Simulation summary

## initially bare cubic TaN(100), after adsorbing 1.3 H per nm², 0.77 nm² cell
RPBE//r²SCAN+rVV10 results
remark: the starting surface has a lower form
work function (WF): 3.40 eV
ΔWF vs. unmodified surface: 0.46 eV

## PdSi (Pnma), freestanding nanowire (growth direction [001], diameter 0.93 nm), 28 atoms per repeat, as Pd14Si14
PBEsol on rescaled r²SCAN geometries results
remark: this method missed its lab check on elements' work functions; partly reconstructed from the ideal cut
WF: 4.48 eV